First-principles data

## Sn2Bi2Au3Pt [P3m1], at 1 GPa
PW91 results
density of states at the Fermi level: 0.434 states/eV per atom

## Sn2NiCu5 [Amm2], at 7.5 GPa
RPBE results
density of states at the Fermi level: 0.371 states/eV per atom

## Zn5Ni4Pt [C2/m], -1.5% axial strain in the [100] direction
DFT-PBEsol results
remark: doubtful
density of states at the Fermi level: 0.253 states/eV per atom

## Li2PdGa [F-43m]
DFT-PBE results
density of states at the Fermi level: 0.371 states/eV per atom
average Fermi velocity: 8.442 10⁵ m/s

## WMnSb2 [P-3m1], at 1.5 GPa
LAK results
remark: doubtful: the k-mesh, or the interpolation on it, may be too coarse
density of states at the Fermi level: 0.366 states/eV per atom
average Fermi velocity: 6.334 10⁵ m/s
spin polarisation in the vicinity of the Fermi level: 12.01 %

## ZnCu7 [P2/m]
AM05 results
density of states at the Fermi level: 0.277 states/eV per atom

## Ti2S3O [Amm2], -1.6% axial strain in the [010] direction
DFT-PBEsol results
density of states at the Fermi level: 0.071 states/eV per atom
strain energy per atom: 2.768 meV per atom
tension-positive uniaxial stress: -3.344 GPa

## MoP [P63/mmc]
DFT-r2SCAN results
density of states at the Fermi level: 0.428 states/eV per atom
average Fermi velocity: 6.047 10⁵ m/s

## VHfSi2 [Cmmm]
rVV10 results
density of states at the Fermi level: 0.524 states/eV per atom
average Fermi velocity: 3.866 10⁵ m/s

## CoSi [Fm-3m]
DFT-PBE results
density of states at the Fermi level: 0.662 states/eV per atom
average Fermi velocity: 4.703 10⁵ m/s

## PtMn3 [P63/mmc], +4.5% strain along the [1-100] axis, no transverse cell relaxation
DFT-r2SCAN results
density of states at the Fermi level: 0.465 states/eV per atom

## Pb2TlIr2 [P-3m1]
optB86b-vdW results
density of states at the Fermi level: 0.319 states/eV per atom